{"compound": "CaTlI3", "system": "Pb_Tl center in a sheet, 1 out of 6", "method": "PBEsol", "conduction band minimum below the vacuum level [eV]": 3.25}
{"compound": "Na2ZrSe3", "space_group": "C2/m", "system": "(010) surface plane, 12.0 Å thin film", "method": "HSE06", "calculated bandgap energy [eV]": 1.83}
{"compound": "Sn3S5Se", "space_group": "Cm", "method": "HSE06+D3", "remark": "doubtful", "electron band mass [m₀]": 0.43}
{"compound": "Hf2ZrRhAu2Al3", "space_group": "Amm2", "system": "Hf_Au^0 center, 36-atom cell, chemical potentials of the pure elements", "method": "rev-vdW-DF2", "remark": "doubtful: it includes the strain energy of another functional's geometry", "formation energy E_f [eV]": 3.49}
{"compound": "AgC2N2H4S", "space_group": "P-1", "system": "neutral Ag vacancy, 60-atom cell", "method": "HSE06", "calculated largest spacing between adjacent energy levels near the Fermi level [eV]": 4.311, "calculated energy gap between occupied and unoccupied states [eV]": 0.000}
{"compound": "YScAlN3", "space_group": "P3m1", "system": "V_Y^0 center (site 2 of 2), periodic cell with 48 atoms", "method": "LDA", "calculated largest spacing between adjacent energy levels near the Fermi level [eV]": 0.381, "calculated energy gap between occupied and unoccupied states [eV]": 0.000}
{"compound": "In5Al2NP6", "space_group": "P1", "system": "Ge_P center (site 3 of 6), 1 out of 12", "method": "PBEsol", "substitution energy [eV]": 1.89}
{"compound": "Co2TeO3Cl2", "space_group": "P21/m", "system": "atomically thin sheet, thickness 1 layer", "method": "r²SCAN+rVV10", "ionisation energy [eV]": 6.76}
{"compound": "MgNi2Al", "space_group": "Fm-3m", "method": "PBEsol", "ΔHf [eV per atom]": -0.40}
{"compound": "KNaCu2Te2", "space_group": "P-3m1", "system": "(11-20) surface plane, 11.0 Å thin film", "method": "PBEsol", "surface formation energy [J m⁻²]": 0.45}
{"compound": "Ag2In2S3Se", "space_group": "C2", "method": "r2SCAN", "length of lattice vector a [Å]": 12.89, "b [Å]": 5.918, "unit-cell parameter c [Å]": 5.999}
{"compound": "Y4ZnN3", "space_group": "P63/mmc", "system": "Y_Zn^0 center, 48-atom cell, chemical potentials of the pure elements", "method": "PBEsol", "formation energy E_f [eV]": 0.75}
{"compound": "Mg4Au3In", "space_group": "R-3m", "method": "revTPSS", "remark": "doubtful: it includes the strain energy of another functional's geometry", "ΔHf [eV per atom]": -0.43}
{"compound": "Ba3Zn4Si4", "space_group": "Immm", "method": "r²SCAN+D3(BJ)", "DOS within ~0.4 eV of EF [states/eV per atom]": 0.288}
{"compound": "NbW2MoS8", "space_group": "Imm2", "system": "V_S^0 center (site 2 of 4), 24-atom cell, chemical potentials of the pure elements", "method": "HSE06+D3(BJ)", "remark": "doubtful: it includes the strain energy of another functional's geometry", "formation energy E_f [eV]": 3.35}
{"compound": "Hf3S3Se2Te", "space_group": "R3", "system": "atomically thin sheet, 2-layer-thick film", "method": "LDA+SOC", "conduction band minimum below the vacuum level [eV]": 5.20}